Computed values

Calculations on BaLaSi2 [Cmcm] with r2SCAN yield an electrical resistivity at 300 K of 63.0 μΩ-cm.

Calculations on GaAl4As2P3 [I-4m2] with PET-OMAD-S (machine-learned potential) yield a C44 of 52.89 GPa, a VRH Poisson's ratio of 0.274, an empirically estimated Vickers hardness of 6.081 GPa, a longitudinal sound speed in the polycrystalline material of 6.290 km/s, an aggregate shear-wave velocity VS of 3.510 km/s and a θD from the mean sound velocity of 419.3 K.

With r2SCAN, we obtain for K5H3F2 [C2/m] a volume per atom of 20.7 Å^3/atom.

With PBEsol, we obtain for Y2BiO2 [I4/mmm] (+3% uniaxial strain along [100]) a calculated VBM–CBM gap of 0.00 eV. Experiment gives unstrained Y2BiO2 (I4/mmm) a band gap of 0 eV (a metal, no gap).

With PBEsol, we obtain for potassium calcium iodide (KCaI3) [R-3] an average ε∞ of 3.286, a direction-averaged n(0) of 1.813 and a Δn (ne − no) of -0.019.

With B3LYP, we obtain for Cu2SiS3 [Cmc21] a volume per atom of 18.8 Å^3/atom.

With vdW-DF3-opt2, we obtain for BaCu2Al [R-3m] an E_form of -0.23 eV atom⁻¹.

With optPBE-vdW, we obtain for Cs2H6GeO6 [R-3] (remark: without LO-TO splitting) a highest-frequency Γ mode without LO–TO splitting of 3573 cm^-1.